Cu1 Nb2 Rh1 (C2/m) | HSE | density of states within about 0.4 eV of the Fermi level 0.582 states/eV per atom | energy of mixing from NbRh and NbCu in the P2/m structure -25.59 meV/atom
CsLi2As (R-3m) | PBEsol+D3(BJ) | energy of formation -0.7 eV/atom
Cd2 Mg1 O7 Zn4 (Cm), (001) biaxial strain, ε = +1% | r²SCAN | energy relative to the unstrained cell 1.570 meV/atom | mean in-plane stress, positive in tension 2.317 GPa
SrCuO2 (Cmcm), +3.6% shear strain between [010] and [001] | r²SCAN | mean distance to the nearest neighbour 2.036 Å | shortest distance from Sr to its first shell of neighbours 2.484 Å | longest distance from Sr to its first shell of neighbours 2.683 Å
Ca3 K2 Rb2 Sb4 Sr1 (Fmm2) | DFT-LDA | mean electron mass 0.21 m_e
Ag2 Cu1 Te4 V1 (P-42m) | GGA-PBEsol | theoretical band gap 0.4 eV
Ba3 La1 O4 (C2/m), (001) biaxial strain, ε = -4.5% | HSE | theoretical band gap 0.0 eV
Gd1 O1 Se2 Te1 (P4/nmm), +2.4% shear deformation between [100] and [001] | HSE | theoretical band gap 0.0 eV